## orthorhombic Ru₄Sr₂Si₂AsP (Amm2, #38)
MACE-MPA-0 (machine-learned potential) results
lowest optical phonon frequency at Γ (imaginary shown as negative): 93.86 cm-1

## SrO3 (Aea2)
r2SCAN results
lowest optical phonon frequency at Γ (imaginary shown as negative): 62.28 cm-1

## rhombohedral PtSrBaSi (R3m, #160)
MACE-MPA-0 (machine-learned potential) results
lowest optical phonon frequency at Γ (imaginary shown as negative): 58.38 cm-1

## ScIrCu6 (Fm-3m)
PBEsol results
lowest optical phonon frequency at Γ (imaginary shown as negative): 54.78 cm-1
λep: 0.332
conduction-electron mean free path at 300 K: 5.542 nm

## trigonal Cd₄Zn₂SeTe₅ (P3m1, #156)
PET-MAD-S 1.6 (machine-learned potential) results
lowest optical phonon frequency at Γ (imaginary shown as negative): 17.67 cm-1

## rhombohedral Al₂In₂PSb₃ (R3m, #160), -2% equibiaxial strain in (0001)
PBEsol results
lowest optical phonon frequency at Γ (imaginary shown as negative): 26.28 cm-1

## Rb2TlInBr4 (P2/m)
r2SCAN results
lowest optical phonon frequency at Γ (imaginary shown as negative): 16.99 cm-1
relative permittivity εr (electronic contribution, averaged over directions): 3.308
long-wavelength refractive index n∞ averaged over polarisation directions: 1.819

## orthorhombic Ga₂In₂Cd₄SrBa (Amm2, #38)
r2SCAN results
lowest optical phonon frequency at Γ (imaginary shown as negative): 42.17 cm-1

## cubic Ir₇W (Fm3̄m, #225)
HSE06 results
lowest optical phonon frequency at Γ (imaginary shown as negative): 98.63 cm-1

## rhombohedral RbBrF₂ (R3̄m, #166), -0.75% equibiaxial strain in (0001)
HISS results
lowest optical phonon frequency at Γ (imaginary shown as negative): 72.07 cm-1

## GaAlP2 (R-3m), +2% biaxial strain in the (0001) plane
GFN1-xTB (tight binding) results
lowest optical phonon frequency at Γ (imaginary shown as negative): 49.94 cm-1

## orthorhombic CuZn₂Pt (Cmmm, #65)
PET-OMat-S (machine-learned potential) results
lowest optical phonon frequency at Γ (imaginary shown as negative): 71.40 cm-1

## cubic WVNbTi (F4̄3m, #216), pressurized to 4.5 GPa
r2SCAN results
lowest optical phonon frequency at Γ (imaginary shown as negative): 171.2 cm-1

## tetragonal AgNi₅ (P4/mmm, #123), constrained to the Ni₅Cu lattice
EAM (force field) results
lowest optical phonon frequency at Γ (imaginary shown as negative): 92.58 cm-1

## monoclinic Cu₂ThK₂S₄ (C2/m, #12), pressurized to 1.5 GPa
r2SCAN results
lowest optical phonon frequency at Γ (imaginary shown as negative): 76.95 cm-1

## hexagonal CsVCl3 (P63/mmc)
r2SCAN results
remark: not the ground state
lowest optical phonon frequency at Γ (imaginary shown as negative): 35.05 cm-1

## tetragonal CuPd₂Hf (P4/mmm, #123)
LDA results
lowest optical phonon frequency at Γ (imaginary shown as negative): 115.7 cm-1

## monoclinic Ru₂SrS₄O₂ (C2, #5)
MACE-MPA-0 (machine-learned potential) results
remark: doubtful: it relaxed to a cell whose proportions differ from the given one's by over 8%
lowest optical phonon frequency at Γ (imaginary shown as negative): -32.06 cm-1

## orthorhombic SnAgCuY₂ (Amm2, #38), pressurized to 4 GPa
r2SCAN results
lowest optical phonon frequency at Γ (imaginary shown as negative): 79.27 cm-1

## trigonal W₂S₃Te (P3m1, #156), under uniaxial strain of +2% in the [112̄0] direction
r²SCAN+D3(BJ) results
lowest optical phonon frequency at Γ (imaginary shown as negative): 24.21 cm-1

## rhombohedral Ga₄InPAs₄ (R3m, #160), +0.75% equibiaxial strain in (0001)
PET-OMAD-S+D3(BJ) (machine-learned potential) results
lowest optical phonon frequency at Γ (imaginary shown as negative): 33.43 cm-1

## Lu2C3N6 (R32), +2.25% biaxial strain in the (10-10) plane
r2SCAN results
lowest optical phonon frequency at Γ (imaginary shown as negative): 94.82 cm-1
relative permittivity εr (electronic contribution, averaged over directions): 3.685
long-wavelength refractive index n∞ averaged over polarisation directions: 1.920

## orthorhombic Pb₂CdS₃ (Immm, #71), +0.8% equibiaxial strain in (001)
r2SCAN results
lowest optical phonon frequency at Γ (imaginary shown as negative): -54.19 cm-1
relative permittivity εr (electronic contribution, averaged over directions): 11.46
long-wavelength refractive index n∞ averaged over polarisation directions: 3.385

## tetragonal YBaF₅ (P4/mmm, #123)
PBEsol results
lowest optical phonon frequency at Γ (imaginary shown as negative): 89.31 cm-1
relative permittivity εr (electronic contribution, averaged over directions): 2.735
long-wavelength refractive index n∞ averaged over polarisation directions: 1.654
optical anisotropy Δn (ne − no): -0.025

## orthorhombic Hg₃CdTe₄ (Amm2, #38)
Stillinger-Weber (force field) results
lowest optical phonon frequency at Γ (imaginary shown as negative): 39.82 cm-1

## Cs3Au2Cl (Immm)
r2SCAN results
lowest optical phonon frequency at Γ (imaginary shown as negative): 23.93 cm-1

## BaSrAgBi (F-43m), +4.5% biaxial strain in the (111) plane, other dimensions held
r2SCAN results
lowest optical phonon frequency at Γ (imaginary shown as negative): 37.61 cm-1

## SiC (P3m1), +3% biaxial strain in the (11-20) plane
HSE06 results
lowest optical phonon frequency at Γ (imaginary shown as negative): 167.2 cm-1

## trigonal Zr₂HfC₃ (P3m1, #156), +1.6% biaxial (0001) strain at constant perpendicular cell length
r2SCAN results
lowest optical phonon frequency at Γ (imaginary shown as negative): 82.58 cm-1

## tetragonal LaNaGeO₄ (P4/nmm, #129), constrained to the NaLaHfO₄ lattice
PET-OMat-S (machine-learned potential) results
lowest optical phonon frequency at Γ (imaginary shown as negative): -59.21 cm-1

## rhombohedral BiNaSTe (R3m, #160)
r2SCAN results
lowest optical phonon frequency at Γ (imaginary shown as negative): 67.48 cm-1
relative permittivity εr (electronic contribution, averaged over directions): 9.807
long-wavelength refractive index n∞ averaged over polarisation directions: 3.132

## monoclinic ZrSe₂I₂ (C2/m, #12), -1% equibiaxial strain in (001)
rVV10 results
lowest optical phonon frequency at Γ (imaginary shown as negative): 44.94 cm-1